r²SCAN predicts that inverse Heusler Mn2NiGe has a Drude plasma energy ħΩ_p of 3.56 eV, a root mean square (RMS) electron velocity on the Fermi surface of 3.46 ×10⁵ m/s, a product of electrical resistivity ρ and carrier mean free path λ of 14.5 ×10⁻¹⁶ Ω m² and a degree of transport spin polarisation of -7 %.
r²SCAN gives Cu5Au4Zn [#12] a C11 of 214 GPa, a C12 of 137 GPa, a C13 of 111 GPa, a C22 of 192 GPa, a C23 of 135 GPa and a C33 of 213 GPa.